When the (10-10) surface of hexagonal InN is calculated with r²SCAN, the VBM depth below vacuum is 5.24 eV.
When CuIrO2 (R-3m, No. 166) is calculated with r²SCAN, the G-modulus is 44 GPa and the Young's modulus is 124 GPa.
We ran r²SCAN on Cs3Mo2N5 (I4_1, No. 80) and found that its V/N is 23.0 Å³ per atom.
We ran r²SCAN on the (001) surface of RuTa2O6 (P42/mnm) and found that its surface energy γ is 1.74 J/m2.
When CePd3S4 (Pm-3n) is calculated with r²SCAN (remark: the magnetic order is undecided), the magnetic moment per atom is 0.00 μB/atom.
We ran r²SCAN on ZrTa2C2 (Immm, No. 71) and found that its V/N is 13.9 Å³ per atom.
When the (3 3 1) surface of L21 Pd2TiAl is calculated with r²SCAN, the workfunction is 4.00 eV.
When the (001) surface of Ba2Ti3O8 (Cmmm) is calculated with r²SCAN, the surface energy γ is 0.95 J/m2.
When La3Ni7Ge (Pn-3m, No. 224) is calculated with r²SCAN, the V/N is 16.6 Å³ per atom.
We ran HSE06 on InGa15N16 (I-43m) and found that its V/N is 11.6 Å³ per atom.
When TiWO5 (Pnma, No. 62) is calculated with r2SCAN+U, the mass density is 4.40 g cm⁻³ and the ΔE vs. competing phases is 56 meV/atom.
When the (10-12) surface of CaZrTeO6 (P312, No. 149) is calculated with r²SCAN, the surface energy γ is 1.03 J/m2.
We ran r2SCANh on Ag8NbP7N16 (C2, No. 5) and found that its calculated band-gap energy (incl. SOC) is 2.77 eV, its mass density is 6.33 g cm⁻³ and its ΔE vs. competing phases is 133 meV/atom.
When Pr4YAu2Bi (I4/mcm, No. 140) is calculated with r2SCAN+rVV10, the mass density is 8.91 g cm⁻³, the ΔE vs. competing phases is 12 meV/atom and the DOS(EF) is 0.62 per eV per atom.
We ran r²SCAN on PbSc3Ti4NbO16 (P-1, No. 2) and found that its V/N is 13.1 Å³ per atom.
We ran r2SCAN+rVV10 on the (1 0 2) surface of NbIrPt6B (P4/mcc, No. 124) and found that its surface energy γ is 1.68 J/m2.